DFT results

When HfPtS₄ [P3m1, no. 156] is calculated with r2SCAN+rVV10, the average volume per atom is 21.0 Å³ per atom.
We ran DFT-r2SCAN on ordered In₀.₇₅Ga₀.₂₅Te₀.₅Se₀.₅ [P3m1, no. 156] (+1% strain along the [1-100] axis, no transverse cell relaxation) and found that its calculated energy gap is 0.46 eV.
We ran MACE-MPA-0 (machine-learned potential) on B2 CuSc [Pm-3m, no. 221] and found that its G_H is 42.26 GPa, its E_Hill is 107.7 GPa, its single-crystal elastic constant C11 is 130.6 GPa, its single-crystal elastic constant C12 is 53.73 GPa, its single-crystal elastic constant C44 is 45.02 GPa and its VRH Poisson's ratio is 0.274.
We ran MACE-MPA-0 (machine-learned potential) on RuS₄Ta [P2₁/c, no. 14] and found that its G_H is 60.94 GPa, its E_Hill is 160.3 GPa, its VRH Poisson's ratio is 0.315, its polycrystalline longitudinal sound velocity is 5.782 km/s, its S-wave velocity of the polycrystalline material is 3.003 km/s and its Debye characteristic temperature from elastic data is 390.7 K.
When ErLiSe₂ [R-3m, no. 166] ((0001) biaxial strain, ε = -1.2%) is calculated with DFT (LDA), the net magnetization is 0.73 μB/atom.
When ordered Sn₀.₅Ge₁.₅SiN₄ [Pm, no. 6] ((001) biaxial strain, ε = +0.5%) is calculated with DFT (LDA), the average volume per atom is 12.1 Å³ per atom.
We ran DFT-PBE on ferroelectric LiNbO3 [R3c] (+0.8% uniaxial strain along [11-20]) and found that its energy relative to the unstrained structure is 0.313 meV/atom and its uniaxial stress (+ tensile, − compressive) is 1.175 GPa.
We ran DFT-PBEsol on ordered Sn₀.₅Si₀.₅C [P-4m2, no. 115] ((100) biaxial strain, ε = +0.5%) (remark: without LO-TO splitting) and found that its top zone-centre optical mode is 700 1/cm.
We ran DFT (LDA) on Au₅Pd [R32, no. 155] and found that its ΔH_f is -0.03 eV per atom.
When MgS [P63mc] (-2.25% biaxial strain in the (11-20) plane) is calculated with r2SCAN+D3(BJ)-ATM, the hole eff. mass (directional harmonic avg.) is 0.730 m_e, the energy relative to the unstrained structure is 5.747 meV/atom and the mean in-plane stress (negative in compression) is -1.730 GPa.
When MoNbS₄ [P-6m2, no. 187] (uniaxially strained by -0.75% along [11-20]) is calculated with PBE+D2, the DOS within ~0.2 eV of E_F is 0.426 states/eV per atom.
When SbSe₅Ta [I4mm, no. 107] is calculated with DFT-PBE, the average volume per atom is 47.0 Å³ per atom.